DFT results

r2SCAN on HSE06 geometries gives the vacancy-nitrogen pair (V_Ge–N_Ge) in diamond-cubic Ge (Fd-3m, No. 227) (S = 1/2 center of roughly Cs symmetry in charge state -2, lattice constants from experiment) (remark: probably depends on the cell's size; sensitive to the k-mesh) a total spin population on the Ge atoms of 0.99 electrons and a total spin population on the N atoms of 0.01 electrons.